r²SCAN+D3(BJ)-ATM run on Cu₂S₄SiSr (I-42m, no. 121) finished: effective mass of electrons = 0.50 m₀
LDA run on CsF₃Ge (R3c, no. 161) finished: effective mass of electrons = 0.80 m₀
HLE16 run on NiO₃Sn (R3c, no. 161) (remark: not the ground state) finished: effective mass of electrons = 2.53 m₀
r2SCAN run on Na2BaSiTe4 (I-42m) finished: effective mass of electrons = 0.39 m₀
r2SCAN run on BiGa₂O₈Sb (Cmmm, no. 65) finished: effective mass of electrons = 0.17 m₀
PBEsol run on Sr2CdTeO6 (Fm-3m) finished: effective mass of electrons = 0.24 m₀
r2SCAN run on Sc2InGa2N5 (C2/m) finished: effective mass of electrons = 0.59 m₀
r2SCAN run on Ag₃Se₄Ta (P-43m, no. 215) (remark: doubtful) finished: effective mass of electrons = 0.56 m₀
MS2 run on Al₂InNP₂ (I-4m2, no. 119) finished: effective mass of electrons = 0.12 m₀
PBEsol run on BrCl₄ITl₂Zr (Cm, no. 8) (remark: doubtful: two programs disagree under PBEsol) finished: effective mass of electrons = 1.53 m₀
LDA run on Cd2Zn4S2TeSe3 (C2) finished: effective mass of electrons = 0.08 m₀
PBEsol run on AgInSiS4 (I-4) finished: effective mass of electrons = 0.26 m₀
TM run on ordered Ge₀.₈Sn₀.₂Se₀.₆Te₀.₄ (R3m, no. 160) finished: effective mass of electrons = 0.29 m₀
HSE06 run on Y2ZnTiO6 (R-3) (remark: doubtful) finished: effective mass of electrons = 2.05 m₀
r2SCAN run on ordered In₀.₄Al₀.₆P₀.₈Sb₀.₂ (R3m, no. 160) (remark: doubtful) finished: effective mass of electrons = 0.36 m₀
mTASK run on ordered Rb₀.₅Cs₀.₅ScTe₂ (P-6m2, no. 187) finished: effective mass of electrons = 0.78 m₀
vdW-DF run on I₃K₂Rb (P-3m1, no. 164) finished: effective mass of electrons = 0.34 m₀
r2SCAN run on Ga₆N₈SiZn (P-42m, no. 111) finished: effective mass of electrons = 0.20 m₀
vdW-DF-cx run on ordered Sc₀.₄Al₀.₆N (Imm2, no. 44) (remark: doubtful) finished: effective mass of electrons = 0.82 m₀
PBEsol run on CdZn3Se3Te (P3m1) finished: effective mass of electrons = 0.07 m₀
HSE12s run on Mg₇S₂Se₃Te₂ (R3m, no. 160) finished: effective mass of electrons = 0.24 m₀
MVS run on In2S2BrI (Pmm2) (remark: doubtful) finished: effective mass of electrons = 0.51 m₀
r²SCAN+rVV10 run on MgGe2I6 (C2/m) finished: effective mass of electrons = 0.48 m₀
TASK run on AcKPb₂Se₄ (I4/mmm, no. 139) finished: effective mass of electrons = 0.20 m₀